Simulation summary

At the PBEsol level, the (110) face of Cu₂Ge₃O₈ (C2/m, No. 12) (t_film = 9.7 Å) (remark: not the ground state) shows an electron affinity χ of 6.3 eV. According to optB86b-vdW, the (010) face of AsIn₂P (Pmc2₁, No. 26) (t_film = 14.6 Å) has an electron affinity χ of 4.5 eV. According to BLYP, the (010) face of Pb₂S₃Sn (Pmmn, No. 59) (t_film = 6.2 Å) has an electron affinity χ of 3.3 eV. According to r2SCAN, the (100) surface of SnGe2 (C2/m) (18.9 Å film, hydrogen-capped) has an electron affinity χ of 4.1 eV. At the PBEsol level, the (001) face of O₃OsSr (C2/m, No. 12) (t_film = 16.4 Å) shows an electron affinity χ of 4.1 eV. According to LDA, In_Al in a sheet of AlAsSSi (1/12 substitution) (remark: doubtful) has an electron affinity χ of 3.9 eV. According to TPSS, the (101̄0) face of BiKS₂ (P3̄m1, No. 164) (t_film = 10.5 Å) has an electron affinity χ of 3.3 eV. At the HSE06 level, a neutral S vacancy (site 6 of 9) in a sheet of W2Mo3S9Se (30-atom cell) (remark: doubtful) shows an electron affinity χ of 4.5 eV. According to PBEsol, the (100) surface of K2SnBr4 (C2/m) (12.4 Å film) has an electron affinity χ of 3.4 eV. At the WC level, the (0001) face of As₂Sr₃ (P3̄m1, No. 164) (t_film = 13.5 Å) shows an electron affinity χ of 1.2 eV. According to r2SCAN, the (100) surface of Ga3N2P (C2) (15.2 Å film) has an electron affinity χ of 4.3 eV. According to vdW-DF3-opt2, a (11-20) film of Cl₆GeScTl (≈10-Å-thick layer with the outermost Cl substituted by Br, indices in the ordered crystal's lattice basis) has an electron affinity χ of 3.9 eV. According to PBE0@PBE, the (110) surface of β-cristobalite-type GeO2 (I-42d) (7.2 Å film) has an electron affinity χ of 4.8 eV. According to HLE17, a (001) film of CdNaO₂Rb (≈7-Å-thick layer with the outermost Rb substituted by K, indices in the ordered crystal's lattice basis) has an electron affinity χ of 2.6 eV. According to rVV10, a sheet of Bi₂Se₂Te (R3m, No. 160) (3-layer) (remark: doubtful) has an electron affinity χ of 4.7 eV. According to PBEsol, the (10-10) surface of Cs3F2Cl (P-3m1) (11.4 Å film) has an electron affinity χ of 1.3 eV.